DFT results

[HSE06 (CP2K, on a learned potential's structure)] Si hopping along Si⁰-C(for Si¹⁺)-O at a Si(110)/SiO2 interface, model G (entry 55: Si-Si 2.34 Å, Si-O-Si 150°) at +1.0% strain: formation energy (reference: atom in c-Si) = 2.55 eV, reaction energy of the hop = -2.43 eV
[PET-MAD (a learned potential)] Be hop along Si2+–O–Si4+ (Si(001)/SiO2 interface, model A, crossing 15, θ(Si–O–Si) = 142°): formation energy (reference: atom in c-Si) = 0.308 eV, migration energy barrier = 1.87 eV
[PET-MAD (a learned potential)] oxygen on +6%-strained Tc_ML/Re(0001): adsorption energy of atomic oxygen at 1/4 monolayer coverage = -5.06 eV, differential O adsorption energy from 1/4 to 1/2 ML = -4.62 eV, differential O adsorption energy from 1/2 to 1 ML = -4.06 eV, ν(O–surface) at 1/4 ML coverage = 497 cm⁻¹
[CCSD(T) at the basis limit] the reaction of HF and H2O with F3Si-OSiF3: activation energy barrier = 0.178 eV, energy of reaction = -0.150 eV
[LDA (SIESTA, unrelaxed, basis: double-ζ polarised, transmission mesh ang: 130)] a Σ13(510) grain boundary in Mo with S in hole 1: resistance-area product = 0.6759 fΩ m²
[a tunnelling model on HSE06+SOC] Ge-site Ga impurity in an a-Ti0.50(Si,Ge)0.50 film contacting Si0.5Ge0.5 (site 1 of sample 13, coordination shell of 5 Ti and 1 Ge): log₁₀[ρ_c/(Ω cm²)] = -8.70
[PET-MAD (a learned potential)] O hopping along Ge(for Si⁰)-Si²⁺-O at a Si(001)/SiO2 interface, model B (entry 30: Si-Si 2.37 Å, Si-O-Si 143°) at -3.0% strain: reaction energy of the hop = 4.96 eV, migration energy barrier = 5.33 eV
[r²SCAN] B-doped a-Ti0.50(Si,Ge)0.50/Si0.5Ge0.5 contact (sample 13, dopant on Ge site 3 in plane 3, with 3 Ge and 1 Si neighbors): volume increase due to the dopant = -12.6 Å³, residual energy following removal of the dopant impurity = 0.00068 eV, abs(ΔV) remaining after removal of the dopant = 0.18 Å³
[r2SCAN (VASP, relaxed, spin orbit: False)] Sb replacing Si at site 5, coordinated by 7 Ti and 1 Ge, in the amorphous layer of an a-Ti0.50(Si,Ge)0.50/Si0.5Ge0.5 contact (sample 21): segregation energy E_seg from the bulk = -1.35 eV, ΔΦ_Bn = 0.116 eV, volume increase due to the dopant = 10.3 Å³
[r2SCAN (our DFT code, relaxing)] a (20-23) grain boundary in Ru with C in hole 2 and S in hole 3 and S for its tight atom: average segregation energy per defect = -1.16 eV, excess volume V_ex = 1.19 Å, resistance-area product = 1.226 fΩ m²
[HSE06 (our DFT code)] monolayer Tc/Ru(0001) surface with adsorbed oxygen: adsorption energy of atomic oxygen at 1/4 monolayer coverage = -3.57 eV, work function change at 1/4 ML = 0.10 eV
[a tunnelling model on r2SCAN (our DFT code, unrelaxed)] B substituting for Si in plane 5 (site 4, 4 Si neighbors) at the a-Ti0.50Si0.50/Si interface, sample 1: log₁₀[ρ_c/(Ω cm²)] = -9.34
[PET-MAD (a learned potential)] O2 on an adsorbate-free silver monolayer supported on the platinum (111) surface: activation barrier for dissociation of O2 = 0.00 eV, O2 dissociative adsorption energy E_ads = -1.96 eV
[r²SCAN] arsenic replacing silicon at site 1 (surrounded by 1 Ge and 3 Si) in atomic layer 5 of sample 4 of an amorphous Ti0.33(Si,Ge)0.67 contact on Si0.5Ge0.5: volume increase due to the dopant = 2.65 Å³, residual energy following removal of the dopant impurity = 0.00037 eV, abs(ΔV) remaining after removal of the dopant = 0.042 Å³
[PET-MAD (a learned potential)] Ru (10-11) GB with a vacancy at the compressed site (5× supercell): average segregation energy per defect = -0.463 eV, grain boundary formation energy = 0.827 J m-2, excess volume V_ex = 0.193 Å
[r2SCAN (our DFT code, on a learned potential's structure, coarse mesh)] Σ5(210) boundary in rhodium with S occupying interstice 1 and B occupying interstice 2: average segregation energy per defect = -1.22 eV, grain boundary formation energy = -0.956 J m-2